First-principles data

Compound & Symmetry & Method & Remark & Result \\
\hline
Mn2Ni3Si3 & Pnma & r2SCAN & the magnetic order is undecided & largest atomic moment 3.15 μB; magnetisation 0.00 T; size of the spin polarisation at Fermi level 0.00 %; lead of parallel spins over the best other order -4 meV per magnetic atom \\
WNiCu$_{2}$S$_{6}$ & P1, #1 & r²SCAN+rVV10 & - & density 4.50 g/cm³; energy above competing phases 106 meV/atom; cohesive energy 4.43 eV/atom \\